Calculated properties

| Crystal | Symmetry | Case | Functional | Remark | Result |
|---|---|---|---|---|---|
| near-interface In dangling bond back-bonded to two As and two O atoms at Al2O3 on In-terminated InAs(001) | - | 1.0 Å into the InAs from interface 1, the upper cation-terminated (001) face of InAs against Al2O3, total charge 0, reaction: In-H → bare In + H in a nearby bond | RPBE + transition-state theory with a kT/h prefactor | one path at one site in one model; the bonds that change differ from those named; HSE06 and r2SCAN have different tops; a lower spin state wasn't relaxed; not checked against measurements | log10 of the ZPE-corrected forward rate constant in s⁻¹ at 125 °C -1.9; log10 of the ZPE-corrected forward rate constant in s⁻¹ at 400 °C 4.4; log10 of the ZPE-corrected reverse rate constant in s⁻¹ at 125 °C -2.7; log10 of the ZPE-corrected reverse rate constant in s⁻¹ at 400 °C 3.9 |
| BN (boron nitride) | P63mc, no. 186 | brittle cleavage parallel to the (10-10) crystallographic plane, wurtzite structure, cut between atomic planes 1.47 Å apart, with B and N outermost on both sides | HSE06 on r²SCAN geometries | not checked against measurements | Griffith work of fracture after relaxation in a 1×1 in-plane cell (both fracture surfaces together) 4.37 J/m^2 |